Calculated properties

According to r2SCAN+rVV10, a film of V (110) (Im-3m) on AlGa3N4 (010) (Cm) [wurtzite (11-20)], coincidence cell 2 has a shortest interatomic distance across the interface of 1.87 Å and an interface dipole potential of 0.951 eV. At the r2SCAN+rVV10 level, a film of C (0001) (P63/mmc) on LiC (101) (Immm) shows a shortest interatomic distance across the interface of 2.90 Å and an interface dipole potential of -0.260 eV. At the r2SCAN+rVV10 level, a film of Na (110) (Im-3m) on Ta2O5 (111) (C2/c) shows a shortest interatomic distance across the interface of 2.23 Å and an interface dipole potential of -1.02 eV. According to r2SCAN+rVV10, Fd-3m C(110) on Fm-3m ZrO2(110), fit 4 has a shortest interatomic distance across the interface of 1.38 Å. According to r2SCAN+rVV10, a film of RbSmO2 (0001) (R-3m) on BP (111)B (F-43m), coincidence cell 2 has a shortest interatomic distance across the interface of 3.51 Å. According to r2SCAN+rVV10, a film of MnAl (001) (P4/mmm) on Nd2O2Se (01-11) (P-3m1) has a shortest interatomic distance across the interface of 1.86 Å and an interface dipole potential of 1.60 eV. According to r2SCAN+rVV10, a film of InBi (001) (P4/nmm) on BaSe (100) (Fm-3m) has a shortest interatomic distance across the interface of 3.51 Å and an interface dipole potential of 0.625 eV. At the r2SCAN+rVV10 level, a film of TaN (100) (Fm-3m) on ScN (100) (Fm-3m), coincidence cell 2 shows a shortest interatomic distance across the interface of 2.16 Å and an interface dipole potential of -0.336 eV. According to r2SCAN+rVV10, Pm-3m BaMoO3(110) on P63/mmc InGaO3(11-20) has a shortest interatomic distance across the interface of 1.89 Å and an interface dipole potential of -0.333 eV. At the r2SCAN+rVV10 level, a film of Th (100) (Fm-3m) on PrN (100) (Fm-3m) shows a shortest interatomic distance across the interface of 2.33 Å and an interface dipole potential of 0.603 eV. At the r2SCAN+rVV10 level, a film of BaCO3 (100) (Pnma) on Si (111) (Fd-3m), coincidence cell 2 shows a shortest interatomic distance across the interface of 1.78 Å. At the r2SCAN+rVV10 level, Pm-3m TmTl(100) on R-3m GeSb2Te4(0001), fit 2 shows a shortest interatomic distance across the interface of 2.95 Å and an interface dipole potential of -0.854 eV. According to r2SCAN+rVV10, a film of PtCoO2 (0001) (R-3m) on Ca2Sn (100) (Pnma) has a shortest interatomic distance across the interface of 2.16 Å and an interface dipole potential of 5.84 eV. According to r2SCAN+rVV10, P63/mmc Zr(10-10) on I4/mcm CsN3(101) has a shortest interatomic distance across the interface of 2.09 Å and an interface dipole potential of 2.23 eV. At the r2SCAN+rVV10 level, Fm-3m Cu(100) on Ia-3 AgSbF6(110) shows a shortest interatomic distance across the interface of 2.07 Å and an interface dipole potential of -2.38 eV. At the r2SCAN+rVV10 level, a film of Ag (111) (Fm-3m) on YPO4 (110) (I41/amd) shows a shortest interatomic distance across the interface of 2.41 Å and an interface dipole potential of 0.140 eV. According to r2SCAN+rVV10, a film of Mg (0001) (P63/mmc) on Mg2V2O7 (001) (P-1) has a shortest interatomic distance across the interface of 1.93 Å and an interface dipole potential of -0.458 eV. At the r2SCAN+rVV10 level, a film of Zr (10-10) (P63/mmc) on HfO2 (001) (Pbca) shows a shortest interatomic distance across the interface of 2.08 Å and an interface dipole potential of -0.771 eV. According to r2SCAN+rVV10, a film of Ga2O3 (01-12) (R-3c) on Si2N2O (100) (Cmc21), coincidence cell 3 has a shortest interatomic distance across the interface of 1.65 Å. According to r2SCAN+rVV10, a film of RhTe (10-10) (P63/mmc) on TiPtGe (110) (F-43m) has a shortest interatomic distance across the interface of 2.46 Å and an interface dipole potential of 0.272 eV. At the r2SCAN+rVV10 level, a film of V8N (110) (P42/mnm) on PbZrO3 (001) (Pbam) shows a shortest interatomic distance across the interface of 1.90 Å and an interface dipole potential of 1.27 eV. At the r2SCAN+rVV10 level, a film of Ni3Si (110) (Pm-3m) on AgGaS2 (101) (I-42d) shows a shortest interatomic distance across the interface of 2.15 Å and an interface dipole potential of -0.862 eV. At the r2SCAN+rVV10 level, R-3 Pd20Te7(01-12) on Cmce FeSi2(110) shows a shortest interatomic distance across the interface of 2.29 Å and an interface dipole potential of -0.159 eV. According to r2SCAN+rVV10, Cmcm Y3Ge4(001) on Cmc21 Ge2ON2(100) has a shortest interatomic distance across the interface of 2.07 Å and an interface dipole potential of -4.18 eV. At the r2SCAN+rVV10 level, a film of K3As (0001) (P63/mmc) on Si (111) (Fd-3m), coincidence cell 2 shows a shortest interatomic distance across the interface of 2.35 Å. At the r2SCAN+rVV10 level, a film of Au (111) (Fm-3m) on Al2Ge2O7 (110) (C2/c), coincidence cell 3 shows a shortest interatomic distance across the interface of 2.31 Å and an interface dipole potential of -1.40 eV. At the r2SCAN+rVV10 level, a film of YB4 (100) (P4/mbm) on InP (111)B (F-43m) shows a shortest interatomic distance across the interface of 1.93 Å and an interface dipole potential of -1.87 eV. According to r2SCAN+rVV10, a film of VN (100) (Fm-3m) on CsCuO (110) (Cmcm) has a shortest interatomic distance across the interface of 3.28 Å and an interface dipole potential of 1.85 eV. According to r2SCAN+rVV10, a film of SnWO4 (010) (Pnna) on GeO2 (10-10) (P3121) has a shortest interatomic distance across the interface of 2.00 Å. At the r2SCAN+rVV10 level, a film of MoO2 (001) (P42/mnm) on Sr4P2O (001) (I4/mmm) shows a shortest interatomic distance across the interface of 2.39 Å and an interface dipole potential of 1.96 eV. At the r2SCAN+rVV10 level, a film of PdCoO2 (0001) (R-3m) on InGaZnO4 (11-20) (R3m) shows a shortest interatomic distance across the interface of 2.06 Å and an interface dipole potential of -0.0113 eV. At the r2SCAN+rVV10 level, a film of FePt (001) (P4/mmm) on CaWO4 (001) (I41/a) shows a shortest interatomic distance across the interface of 2.01 Å and an interface dipole potential of 0.545 eV.